{"formula": "RuCoGa2", "sg": "Fm-3m", "case": "neutral Ru-on-Ga antisite, 32-atom cell", "xc": "r2SCAN meta-GGA", "remark": "doubtful", "electronic DOS in a window of about ±0.4 eV centered on the Fermi energy [states/eV per atom]": 0.339, "spin polarisation of the electronic states near the Fermi level [%]": 4.99, "total spin magnetic moment of the cell [μ_B]": 3.696, "largest local magnetic moment (spin contribution) [μ_B]": 1.737}
{"formula": "As", "sg": "Imma", "xc": "r2SCAN+D3(BJ)", "electronic DOS in a window of about ±0.4 eV centered on the Fermi energy [states/eV per atom]": 0.087}
{"formula": "Ba2PdZn3Ga4", "sg": "P-4m2", "case": "neutral vacancy on the gallium sublattice (V_Ga) (site 2 of 3), supercell of 30 atoms", "xc": "HSE03", "electronic DOS in a window of about ±0.4 eV centered on the Fermi energy [states/eV per atom]": 0.441}
{"formula": "CoPd3Si4", "sg": "Pm", "case": "substitutional gold on the cobalt site (Au_Co), site fraction 1/4", "xc": "OFR2", "electronic DOS in a window of about ±0.4 eV centered on the Fermi energy [states/eV per atom]": 0.285}